Task: estimate the PBE result for substitutional Cl on the S site in a sheet of WSSe (1 out of 12).
Answer: unit cell dimension a 3.261 Å, thickness between the outermost atoms 3.332 Å, ⟨d$_{NN}$⟩ (dopant site, 3-fold coordination) 2.527 Å and areal strain based on area per atom 0.501 %

Q: What does HSE06@PBE give for an isolated sheet of ordered InSe$_{0.75}$S$_{0.25}$ [C2/m] (2 layers thick)?
A: The calculated VBM–CBM gap is 1.9 eV.